Computed values

r2SCAN shifted to the HSE06 gap gives Ga2MoO4(SeO3)2 (space group Pnma) an onset of direct absorption at 1 per μm of 4.98 eV, a computed onset above band gap of 0.03 eV, an onset of direct absorption at 10 per μm of 5.42 eV, a direct absorption at 589 nm of 0.00 per μm and an efficiency of an ideal solar cell 0.5 μm thick by direct absorption of 0.0 %. r2SCAN shifted to the HSE06 gap predicts that orthorhombic AlCsGeO4 (space group Imm2, #44) has an onset of direct absorption at 1 per μm of 6.34 eV, a computed onset above band gap of 0.69 eV, an onset of direct absorption at 10 per μm of 7.01 eV, a direct absorption at 589 nm of 0.00 per μm and an efficiency of an ideal solar cell 0.5 μm thick by direct absorption of 0.0 %. r2SCAN shifted to the HSE06 gap predicts that monoclinic Cs2HPO4·2H2O (space group P2_1/c, #14) has an onset of direct absorption at 1 per μm of 7.66 eV, a computed onset above band gap of 1.13 eV, an onset of direct absorption at 10 per μm of 8.32 eV, a direct absorption at 589 nm of 0.00 per μm and an efficiency of an ideal solar cell 0.5 μm thick by direct absorption of 0.0 %. r2SCAN+U shifted to the HSE06 gap predicts that thortveitite-type nickel diarsenate has an onset of direct absorption at 1 per μm of 4.96 eV, a computed onset above band gap of 0.31 eV, an onset of direct absorption at 10 per μm of 5.54 eV, a direct absorption at 589 nm of 0.00 per μm and an efficiency of an ideal solar cell 0.5 μm thick by direct absorption of 0.0 %. r2SCAN+U shifted to the HSE06 gap predicts that triclinic Cl4Co5Mo4Na2O16 (space group P-1, #2) has an onset of direct absorption at 1 per μm of 3.72 eV, a computed onset above band gap of 0.20 eV, an onset of direct absorption at 10 per μm of 4.28 eV, a direct absorption at 589 nm of 0.00 per μm and an efficiency of an ideal solar cell 0.5 μm thick by direct absorption of 0.6 %. r2SCAN+U shifted to the HSE06 gap gives monoclinic CoO6PoRa (space group C2, #5) an onset of direct absorption at 1 per μm of 3.11 eV, a computed onset above band gap of 0.05 eV, an onset of direct absorption at 10 per μm of 3.51 eV, a direct absorption at 589 nm of 0.00 per μm and an efficiency of an ideal solar cell 0.5 μm thick by direct absorption of 3.4 %. r2SCAN+rVV10 shifted to the HSE06 gap gives GaH2Cl3 (space group Cmcm) an onset of direct absorption at 1 per μm of 4.93 eV, a computed onset above band gap of 0.31 eV, an onset of direct absorption at 10 per μm of 6.09 eV, a direct absorption at 589 nm of 0.00 per μm and an efficiency of an ideal solar cell 0.5 μm thick by direct absorption of 0.0 %. r2SCAN+rVV10 shifted to the HSE06 gap predicts that YAg2Cl5 (space group C2/c) has an onset of direct absorption at 1 per μm of 4.63 eV, a computed onset above band gap of 0.42 eV, an onset of direct absorption at 10 per μm of 4.98 eV, a direct absorption at 589 nm of 0.00 per μm and an efficiency of an ideal solar cell 0.5 μm thick by direct absorption of 0.0 %. r2SCAN shifted to the HSE06 gap predicts that orthorhombic Bi3F6N (space group Pbcm, #57) has an onset of direct absorption at 1 per μm of 4.39 eV, a computed onset above band gap of 0.42 eV, an onset of direct absorption at 10 per μm of 5.29 eV, a direct absorption at 589 nm of 0.00 per μm and an efficiency of an ideal solar cell 0.5 μm thick by direct absorption of 0.0 %. r2SCAN shifted to the HSE06 gap gives orthorhombic CuKS3Th (space group Cmcm, #63) an onset of direct absorption at 1 per μm of 3.39 eV, a computed onset above band gap of 0.40 eV, an onset of direct absorption at 10 per μm of 3.87 eV, a direct absorption at 589 nm of 0.00 per μm and an efficiency of an ideal solar cell 0.5 μm thick by direct absorption of 1.9 %. r2SCAN shifted to the HSE06 gap predicts that monoclinic F8ThZr (space group P2_1/c, #14) has an onset of direct absorption at 1 per μm of 8.45 eV, a computed onset above band gap of 0.20 eV, an onset of direct absorption at 10 per μm of 8.86 eV, a direct absorption at 589 nm of 0.00 per μm and an efficiency of an ideal solar cell 0.5 μm thick by direct absorption of 0.0 %. r2SCAN shifted to the HSE06 gap predicts that trigonal CoCsIO6 (space group P312, #149) has an onset of direct absorption at 1 per μm of 3.12 eV, a computed onset above band gap of 0.01 eV, an onset of direct absorption at 10 per μm of 3.49 eV, a direct absorption at 589 nm of 0.00 per μm and an efficiency of an ideal solar cell 0.5 μm thick by direct absorption of 3.0 %. r2SCAN+rVV10 shifted to the HSE06 gap gives triclinic C11H7O3Re (space group P-1, #2) an onset of direct absorption at 1 per μm of 4.61 eV, a computed onset above band gap of 0.00 eV, an onset of direct absorption at 10 per μm of 4.68 eV, a direct absorption at 589 nm of 0.00 per μm and an efficiency of an ideal solar cell 0.5 μm thick by direct absorption of 0.0 %. r2SCAN+rVV10 shifted to the HSE06 gap predicts that monoclinic GdSe4SiTl (space group P2_1, #4) has an onset of direct absorption at 1 per μm of 2.93 eV, a computed onset above band gap of 0.16 eV, an onset of direct absorption at 10 per μm of 3.41 eV, a direct absorption at 589 nm of 0.00 per μm and an efficiency of an ideal solar cell 0.5 μm thick by direct absorption of 5.3 %. r2SCAN+U+rVV10 shifted to the HSE06 gap predicts that monoclinic Cr2FeNO10 (space group C2/m, #12) has an onset of direct absorption at 1 per μm of 3.18 eV, a computed onset above band gap of 0.05 eV, an onset of direct absorption at 10 per μm of 3.55 eV, a direct absorption at 589 nm of 0.00 per μm and an efficiency of an ideal solar cell 0.5 μm thick by direct absorption of 2.9 %. r2SCAN+rVV10 shifted to the HSE06 gap gives triclinic C12H10N2O5 (space group P-1, #2) an onset of direct absorption at 1 per μm of 3.30 eV, a computed onset above band gap of 0.01 eV, an onset of direct absorption at 10 per μm of 3.30 eV, a direct absorption at 589 nm of 0.00 per μm and an efficiency of an ideal solar cell 0.5 μm thick by direct absorption of 2.3 %.